Calculated properties

formula & space group & case & method & remark & result \\
\hline
Ba6Sc2Al4O15 & P2/c & Al-on-Sc antisite defect & r2SCAN with HSE06 band edges & further charges may be stable & no-phonon line energy for electron trapping by the defect in charge state +1 4.25 eV; relaxation energy E_rel (electron capture, initial charge +1) 1.56 eV; ⟨ħω⟩ (e⁻ capture, initial q = +1) 48 meV; lower bound on the electron–phonon coupling strength (Huang–Rhys S) for electron capture at defect charge +1 32.3; classical NMP barrier (e⁻ capture, initial charge state +1) 1.17 eV; luminescence band maximum for radiative capture of an electron by the defect with charge +1 2.70 eV \\
CaIrO3-type magnesium metagermanate & - & N replacing O, 8f site, fractional coordinates 0, 0.37, 0.56 & r2SCAN with HSE06 band edges & - & zero-phonon line for hole capture in charge state -1 2.72 eV; lattice relaxation energy for hole capture by the -1 charge state 1.39 eV; average phonon energy for hole capture in charge state -1 60 meV; lower bound on the Huang–Rhys factor S for hole capture in charge state -1 23.3; classical barrier height Eb for nonradiative h⁺ capture at q = -1 0.32 eV; peak photon energy emitted if hole capture by the -1 charge state is radiative 1.33 eV \\